First-principles data

formula	space group	method	result
orthorhombic CrAsO<sub>4</sub>	Pnma, no. 62	HSE06	phonon mean free path at 50% cumulative lattice thermal conductivity at room temperature (BTE, HSE06) 72.3 nm; relative contribution of four-phonon processes to the scattering of heat-carrying modes at room temperature, from the Boltzmann transport equation with HSE06 3.1 %
tetragonal V<sub>4</sub>Zn<sub>5</sub>	I4/mmm, no. 139	r2SCAN	volumetric mass density 7.13 g/cm^3; energy relative to the most stable decomposition products 17 meV/atom; cohesive energy 2.98 eV atom⁻¹; density of states at the Fermi level 0.55 per eV per atom
Fe3Ga4	C2/m	r2SCAN	resistivity × mean free path (ρλ) 44.5 10⁻¹⁶ Ω m²; (ρλ)_min (best transport axis) 37.7 10⁻¹⁶ Ω m²; resistivity × electron MFP, worst axis 57.4 10⁻¹⁶ Ω m²; signed spin polarisation of the current (majority +, minority −) 0.00 %
orthorhombic InAsSe	Pnma, no. 62	strained cells' levels (r2SCAN, without spin-orbit coupling)	hole deformation potential Ξ<sub>h</sub> 1.5 eV